First-principles data

α-quartz SiO2(10-10) with 7.6 vicinal silanols per nm², band of the symmetric Si-C stretch of CH3 bonded to Si (mixed with the symmetric Si-O stretch of O bonded to two Si; one mode per cell) at the reacting site after the step O-H* + SiMe3(NMe2) → O-SiMe3* + HNMe2, 1.3 nm² cell by PBEsol (remark: such values missed their lab check in r2SCAN+rVV10; the product may have lower forms; less sure, as it couples to atoms that were held) -> harmonic wavenumber 582 cm-1
a-Si3N4 surface model with NH2 and NH terminations (areal densities of 4.3 and 4.3 nm⁻², respectively), band of the bend of NH bonded to two Si (mixed with the antisymmetric Si-N stretch of NH bonded to two Si; the higher in wavenumber of 2 such; one mode per cell) at the reacting site before the step N-H* + Hf(NMe2)4 → N-Hf(NMe2)3* + HNMe2, 1.2 nm² supercell by r2SCAN+rVV10 (remark: such values missed their lab check in r2SCAN+rVV10; one small patch, and a learned potential made the glass) -> harmonic wavenumber 1122 cm-1, harmonic wavenumber with D in place of H 991 cm-1
GaN, phosphorus–vacancy defect pair (P_N–V_N), charge -1, Cs symmetry, local vibrational mode: the 2nd highest of 3, in a phonon gap by HSE06 at r2SCAN's lattice (remark: its lab check passed, but had no case like this) -> harmonic wavenumber 438 cm-1
HfO2(-111) (monoclinic, hydroxylated, terminal OH 2.3/nm², bridging OH 2.3/nm²), band of the bend of OH bonded to two Hf (the 2nd highest in wavenumber of 4 such; one mode per cell) at the reacting site before the step O-H* + O-MoO2Cl* → (O)2MoO2* + HCl (earlier: MoO2Cl2 binds at O-H and loses Cl as HCl), 1.3 nm² supercell by PBEsol (remark: such values missed their lab check in r2SCAN+rVV10; other bonds also changed, which the equation doesn't show) -> harmonic wavenumber 887 cm-1
p(2×2) buckled-dimer reconstruction of clean Si(100), gain peak (mostly the antisymmetric N-C stretch of CH3 bonded to N; the lower in wavenumber of 2 such) in the infrared difference spectrum (after less before, reacting groups only, field normal to the surface, 20 cm-1 line width) of the step HfCp(NMe2)3 → Hf(C5H5)(NMe2)2* + NMe2*, 1.2 nm² supercell by r2SCAN+rVV10 (remark: the product may have lower forms) -> harmonic wavenumber 1144 cm-1
pristine Mo(110), band of the wag of H bonded to Mo and Si (one mode per cell) at the reacting site before the step SiH2* → SiH* + H* (earlier: SiH4 dissociates at its bond to H, then the fragment gives H to the face), 1.1 nm² supercell by rev-vdW-DF2 (remark: such values missed their lab check in r2SCAN+rVV10) -> harmonic wavenumber 293 cm-1
Ir(111), with a quarter layer of O in fcc hollows (2×2), band of the skeletal bend at C bonded to three C and Pt (the higher in wavenumber of 2 such; 2 modes per cell) at the reacting site after the step Pt(MeCp)Me3 → C9H15Pt* + H* (Pt(MeCp)Me3 dissociates at a C-H bond of the ring's methyl), 1.0 nm² cell by PBEsol (remark: such values missed their lab check in r2SCAN+rVV10; the product may have lower forms) -> harmonic wavenumber (intensity-weighted mean) 630 cm-1
Ge, sulfur–hydrogen defect pair (S_Ge–H_i), at the measured lattice, charge +1, C3v symmetry, local vibrational mode: the 2nd highest of 3, a bend or wag of H across its bond to Ge, 2-fold degenerate by RPBE (remark: the cell may be too small) -> harmonic wavenumber (64-site cell, one k-point) 522 cm-1
AlN, nitrogen–nitrogen defect pair (N_i–N_i), charge -1, C1 symmetry, local vibrational mode: the 2nd highest of 3 found about its light atoms, mainly a stretch of N-N by PBEsol at r2SCAN's lattice (remark: the defect has a further local mode, which wasn't calculated) -> harmonic wavenumber 1122 cm-1
zinc-blende GaAs [F-43m], Ga on As's site next to interstitial H, charge -1, Cs symmetry, local vibrational mode: the 2nd highest of 3 by RPBE at r2SCAN's lattice (remark: the cell may be too small) -> harmonic wavenumber (64-site cell, one k-point) 1038 cm-1
pristine Rh(111), gain peak (mostly the C-O stretch of CO bonded to Ni and Rh) in the infrared difference spectrum (after less before, reacting groups only, field normal to the surface, 20 cm-1 line width) of the step Ni(CO)4 → Ni(CO)3* + CO*, 1.0 nm² supercell by r2SCAN+rVV10 (remark: such values missed their lab check in r2SCAN+rVV10; the product may have lower forms) -> harmonic wavenumber 1907 cm-1
Ru(0001) with a (2×2) O adlayer at quarter-monolayer coverage in hcp hollows, band of the C-C stretch of CH bonded to two C and Ru (mixed with the bend of CH bonded to two C and Ru; the highest in wavenumber of 4 such; 2 modes per cell) at the reacting site after the step RuCp2 → Ru(C5H5)* + C5H5*, 1.0 nm² supercell by r2SCAN+rVV10 (remark: such values missed their lab check in r2SCAN+rVV10; the product may have lower forms) -> harmonic wavenumber (intensity-weighted mean) 1371 cm-1, harmonic wavenumber with D in place of H 1344 cm-1
hydroxylated α-Al2O3(0001), with 15.3 bridging OH per nm², band of the antisymmetric Hf-O stretch of O bonded to two Al and Hf (mixed with the skeletal bend at Al bonded to six O; the higher in wavenumber of 2 such; one mode per cell) at the reacting site after the step O-H* + (O)2HfCl2* → (O)3HfCl* + HCl (earlier: HfCl4 binds at O-H and loses Cl as HCl, then the grafted group loses Cl as HCl to another O-H), 1.4 nm² cell by PBEsol (remark: such values missed their lab check in r2SCAN+rVV10; the product may have lower forms; less sure, as it couples to atoms that were held) -> harmonic wavenumber 776 cm-1
CdTe, vacancy–hydrogen defect pair (V_Cd–H_i), charge -1, C3v symmetry, local vibrational mode: the highest of 2, mainly a stretch of Te-H by r2SCAN -> harmonic wavenumber 2059 cm-1, harmonic wavenumber (64-site cell, one k-point) 2066 cm-1, harmonic wavenumber (D in place of the defect's H) 1462 cm-1
amorphous InGaZnO4 with 6.9 OH per nm², band of the bend of OH bonded to two Zn (the lower in wavenumber of 2 such; one mode per cell) at the reacting site before the step O-SiH3* + H2O → O-SiH2(OH)* + H2 (earlier: SiH3(NiPr2) binds at O-H and loses NiPr2 as HNiPr2), 1.2 nm² cell by PBEsol (remark: such values missed their lab check in r2SCAN+rVV10; one small patch, and a learned potential made the glass) -> harmonic wavenumber 711 cm-1